First-principles data

Compound, Symmetry, Case, Functional, Remark, Result
wurtzite CdS, P63mc, "La on Cd's site, with the pure elements as reservoirs", rev-vdW-DF2 with HSE06 band edges, not checked against measurements, E_form (E_F at midgap) -3.05 eV; thermodynamically stable charge state at E_F = E_VBM + E_g/2 1 e
zincblende boron phosphide, -, "substitutional Cr impurity at the B site, with the pure elements as reservoirs", HSE06, a hybrid suits this metal reservoir poorly; not checked against measurements, E_form (E_F at midgap) 3.89 eV; thermodynamically stable charge state at E_F = E_VBM + E_g/2 0.00 e; defect formation energy of the +1 charge state for E_F at the valence band edge 3.12 eV; defect formation energy of the 0 charge state for E_F at the valence band edge 3.89 eV; defect formation energy of the -1 charge state for E_F at the valence band edge 5.46 eV
α-quartz silicon dioxide, -, "substitutional Er impurity at the Si site, with the pure elements as reservoirs", rev-vdW-DF2 with HSE06 band edges, not converged with the cell's size; the guest's 4f shell is frozen; not checked against measurements, E_form (E_F at midgap) 0.84 eV; thermodynamically stable charge state at E_F = E_VBM + E_g/2 -1 e
tetragonal lead titanium oxide, No. 99, "H at an interstitial site, with the pure elements as reservoirs", r2SCAN with HSE06 band edges, a lower state may be missing; not checked against measurements, E_form (E_F at midgap) 0.25 eV; thermodynamically stable charge state at E_F = E_VBM + E_g/2 1 e